Computed values

formula, symmetry, case, functional, remark, electron effective mass m* [m_e], experiment
GaAl2N3, Amm2, -, r²SCAN, -, 0.27, -
ordered Hg₀.₇₅Zn₀.₂₅Te, "Pc, no. 7", -, mBJ, -, 0.04, -
C₄Cl₃CoO₄Pb, "R3, no. 146", -, rev-vdW-DF2, -, 2.13, -
C₁₃H₁₀N₄Te₅, "C2, no. 5", -, r2SCAN+D4+SOC, doubtful, 2.72, -
Li₂SiSe₃, "Cc, no. 9", -, LDA, -, 0.35, -
BaCaSnAs2, Cmc21, -, BLYP, -, 0.53, -
AgInSe₂ (AISe), "P4₂/m, no. 84", uniaxial strain ε = +0.5% along [100], HSE06, -, 0.42, -
Sr2ZnNSb, P21/m, -, PBEsol, -, 0.60, -
PbI₂ (plumbous iodide), -, "2D slab, strained +1% along both in-plane axes", r²SCAN, -, 0.29, -
HgAuCsO₂, "Cmme, no. 67", -, MGGAC, -, 1.25, -
HgIn₂S₄ (mercury thioindate), "I4̄, no. 82", -, PBEsol+D3, -, 0.14, -
TaCuLi₂S₄, "Pc, no. 7", -, r²SCAN, -, 1.27, -
Ti₃Sr₂BaO₉, "P3̄m1, no. 164", uniaxial strain ε = +0.8% along [112̄0], mBJ, -, 0.79, -
zinc-blende InP, F-43m, +4.5% shear strain between [001] and [110], r²SCAN, -, 0.07, unstrained InP (F-43m): electron mass = 0.08 m_e (300 K)
Pb2CdSnTe4, R-3m, -, BEEF-vdW, -, 0.14, -
ZnBe2S2Se, C222, -, r²SCAN, -, 0.30, -
CsCl-type burnt lime, -, -, r²SCAN, -, 0.61, "CaO (phase not stated): electron mass = 0.68 m_e (700 to 800 K, polaron, Hall mobility)"
MgSbTe₂Cl, "C2/m, no. 12", -, mBEEF, doubtful, 0.29, -
PN₂Cl₅, "P1, no. 1", -, rev-vdW-DF2, doubtful, 2.89, -
InHgAgTe₃, "Cm, no. 8", -, mBJ, -, 0.07, -
HP-bismuth sesquioxide, -, -, PBEsol, -, 0.32, -
cristobalite-type germanium(IV) oxide, "P4₁2₁2, no. 92", shear strain of +1.2% between the [100] and [001] directions, r²SCAN, -, 0.44, -
Sn₆H₁₆O₄P₂, "P1̄, no. 2", under biaxial strain of -0.75% in the (100) plane, HSE06+D3, -, 0.56, -
PdNiK₄Se₄, "C2/m, no. 12", -, r²SCAN, -, 0.62, -